First-principles data

r²SCAN, calibrated gives Cd3Fe(SO4)4 (space group #6) (element: Fe) an isomer shift of ⁵⁷Fe of 1.30 mm/s.
r²SCAN, calibrated gives Fe2Mo3O12 (ferric molybdate) (space group #6) (element: Fe) an isomer shift of ⁵⁷Fe of 0.48 mm/s.